First-principles data

LiTlPaSe3 (space group P21/m) was studied in r²SCAN+rVV10, where its electron effective mass along b equals 3.6 m0, its electron effective mass along [100] equals 4.7 m0 and its electron effective mass perpendicular to the ab plane equals 46 m0.

BaAl2S4 (space group I422, #97) was studied in r²SCAN+rVV10, where its electron eff. mass (ab plane) equals 0.84 m0 and its electron effective mass along the c axis equals 0.51 m0.

Within r2SCAN meta-GGA, K2SeS2O6 (space group P2_1/c, #14) is found to have an effective mass mn* for electrons 20° away from the c axis of 7.3 m0, an electron effective mass along b of 13 m0 and an electron mass in a direction 20° away from the perpendicular to the b–c plane of 24 m0.

Within r2SCAN meta-GGA, dolomite-type SrMg(CO3)2 is found to have an electron eff. mass (ab plane) of 1.3 m0 and an electron effective mass along the c axis of 2.4 m0.